Calculated properties

Task: estimate the HISS result for a Si dangling bond (backed by three N) with added S near the interface of SiO2 on Si3N4 (6.8 Å into the amorphous Si3N4 from interface 1) (remark: one site in one model; one charge is only metastable; the glass itself may hold the carrier; a lower structure may be missing; the passivant doesn't stay bonded at the defect; the defect moves or rebonds away from this site; its rebonding leaves an atom further out short of a bond; the same calculation in HSE06 missed its lab check).
Answer: +4/+3 CTL referenced to the VBM of amorphous Si3N4 -0.03 eV

Task: estimate the rev-vdW-DF2 on r2SCAN+rVV10 geometries result for isolated Cd atom on defective free-standing ML GaS (one V_S, upper face) (remark: the same calculation in r2SCAN+rVV10 missed its lab check; a lower state that displaces an atom of the sheet isn't counted).
Answer: E_b at the lowest-energy site, relative to the free atom (positive = bound) 0.23 eV and ΔE at the most stable site, relative to an adatom on the defect-free sheet -0.11 eV

Q: What does HSE give for H interstitial in a TiN(001)/amorphous HfO2/TiN(001) stack (6.5 Å from the electrode's outermost atomic layer at interface 1, in the amorphous HfO2, 8.6×10¹³ cm⁻²) (remark: one site in one model; includes a wider rearrangement of the stack; only one void was searched; not checked against measurements)?
A: The E_form (E_F = electrode Fermi level, μ referenced to molecular H2) is -0.16 eV.

Q: What does r2SCAN ΔSCF give for an O atom (neighbours Ga at 1.81 Å (which has 4 O), Ga at 1.83 Å (4 O), Ga at 1.90 Å (3 O); 3.01 Å from the defect) at an O vacancy with one H 2.6 Å away (charge -1; as H on metal; the missing O was bonded to 4 Ga; the metals nearest to the vacant site are Ga at 1.5 Å, Ga at 1.8 Å, Ga at 2.3 Å, Ga at 2.3 Å and Ga at 3.3 Å) in a-Ga2O3 (remark: not checked against measurements; a learned potential made the glass; metals trap two of the electrons; without the cell's charged background, about 0.2 eV higher per unit of positive charge)?
A: The O 1s core-level binding energy shift relative to the O average in the defect-free film is -0.10 eV.

Q: What does HSE give for a substitutional N impurity at the S site in Ge4Se3S (No. 2) (chemically ordered alloy) (remark: this charge state isn't settled)?
A: The r_min(N–Ge), charge state q = +1 is 1.86 angstrom and the off-center distance of the N dopant, charge state +1 is 0.47 angstrom.

Task: estimate the HSE06 on r2SCAN geometries result for amorphous AlN with one added Ti atom (net charge +1, Fermi energy at midgap, cell average over ground-state sites) (remark: not checked against measurements; a learned potential made the glass; an electronic state is unsure).
Answer: formation energy with μ_Ti set to the energy of an isolated Ti atom -4.43 eV

Task: estimate the HSE result for B in an interstitial position in GaAlSb2 (No. 115) (ordered compound, μ_i set to the pure elements) (remark: a lower state may be missing; the guest may have taken a host atom's site; not checked against measurements).
Answer: defect formation enthalpy with the Fermi energy at midgap 3.62 eV, most stable charge state with the Fermi level at midgap 1 e and E_f(q = +1, E_F = E_VBM) 3.07 eV

Task: estimate the RPBE ΔSCF on r2SCAN+rVV10 geometries result for a C atom (bonded to O and Ni, and to Cu of the surface; one of 3 alike) of intact adsorbed Ni(CO)4 on clean Cu(111) (coverage = 1.14/nm2) (remark: not checked against measurements).
Answer: C 1s CLS with the bare substrate's work function added, vs. gaseous Ni(CO)4 (C site bonded to O and Ni) -3.19 eV

Q: What does r²SCAN give for a Zn atom (bonded to 4 O; to 5 O without the defect; 2.15 Å from the defect) at an O vacancy holding one H (charge +1; as H on metal; the missing O was bonded to 2 Ga and 1 Zn; nearest metals Ga at 1.7 Å, Zn at 2.2 Å, Ga at 2.2 Å, Zn at 2.8 Å and Ga at 3.2 Å) in amorphous indium gallium zinc oxide with an atomic ratio of In:Ga:Zn = 2:3:1 (remark: not checked against measurements; a learned potential made the glass; includes a lasting rearrangement of the glass; without the cell's charged background, about 0.2 eV higher per unit of positive charge; with the core hole its sign may differ)?
A: The initial-state Zn 1s binding energy relative to the average for zinc in the defect-free film is 0.48 eV and the initial-state Zn 1s core-level shift (CLS) from the same atom's binding energy in the pristine structure is 0.43 eV.

Task: estimate the binary-encounter-Bethe (BEB) theory on Hartree-Fock orbitals with an ωB97M-V threshold result for gaseous GaOI (name: iodooxogallium) (remark: this method missed its lab check).
Answer: maximum total electron-impact ionization cross section 9.14 Å²

Task: estimate the HISS result for V_O with NH added, near the amorphous HfO2/amorphous InGa3Zn2O8 interface (0.7 Å into the a-InGa3Zn2O8 from interface 1) (remark: one site in one model; the passivant doesn't stay bonded at the defect; the defect moves or rebonds away from this site; includes a wider rearrangement of the stack; the same calculation in HSE06 missed its lab check).
Answer: +6/+5 CTL referenced to the VBM of amorphous InGa3Zn2O8 2.59 eV

Q: What does HSE06-D3(BJ)//r2SCAN+rVV10 give for the reaction Cl* + H* → HCl(g) (recombinative desorption) at two top atoms that face each other across a trough (Ga-Cl and Sb-H) on otherwise clean GaSb(110) surface (periodic surface cell, 1.58 nm²) (remark: r2SCAN+rVV10 missed its lab check on barriers)?
A: The forward activation energy is 0.54 eV, the reverse activation barrier measured from the adsorbed final state is 0.11 eV and the effective energy barrier including the desorption step (largest climb from any state to any later state) is 0.94 eV.

Q: What does r2SCAN with HSE06 band edges give for a substitutional Pd impurity at the Pb site in lead zirconate titanate 50/50 (Pb2ZrTiO6) (No. 160) (lattice site of multiplicity 3 and Wyckoff letter a, bonded to 9 O, bond lengths averaging 2.77 Å) (remark: a lower state may be missing; a charge may not be stable)?
A: The ZPL energy for hole capture by the -1 charge state is 2.40 eV, the Franck–Condon relaxation energy on hole trapping by the -1 charge state is 1.22 eV, the average phonon energy for hole capture in charge state -1 is 49 meV, the ΔE_b (classical, nonradiative hole capture, q = -1) is 0.28 eV and the emission FWHM at 300 K for hole capture in charge state -1 is 0.67 eV.

Task: estimate the PBEsol ΔSCF on r2SCAN+rVV10 geometries result for an I atom (bonded to Ti, and to 2 Ni of the surface) of intact adsorbed TiI4 on bare NiSi (010) substrate (Pnma axes, b < a, c) (coverage = 0.89/nm2) (remark: its lab check passed, but had no case like this; the thin slab distorts; the surface is metastable, as it has a lower form; partly dissociated, with a bond stretched by over 18%; at best metastable, as a reacted form is lower).
Answer: I 3d5/2 binding energy (referenced to the Fermi level, calibrated to one measured line) 619.59 eV

Q: What does r2SCAN-D4/SMD//B3LYP-D4 with 12 explicit outer waters give for the aqueous equilibrium [Mn(H2O)6]³⁺ + C2H4O7P2⁴⁻ ⇌ [Mn(C2H5O7P2)(OH)(H2O)3]⁻ + 2 H2O (ligand, in any protonation state: 1-hydroxyethane-1,1-diphosphonate) (remark: the same calculation in ωB97M-V/SMD missed its lab check; the method's mean absolute error on like measurements is 2.9 log units)?
A: The log10 of the complex formation constant at 25 °C is 27.5.

Task: estimate the RPBE on r2SCAN geometries result for dissolved Sb in TiSi2 (Cmcm) (rich limits set by the pure elements or spontaneous vacancies, ignoring other compounds) (remark: not checked against measurements).
Answer: equilibrium activation energy for diffusion by the interstitial mechanism, relative to its most stable site (Ti-rich limit) 7.22 eV and equilibrium activation energy for diffusion by the interstitial mechanism, relative to its most stable site (Si-rich limit) 6.53 eV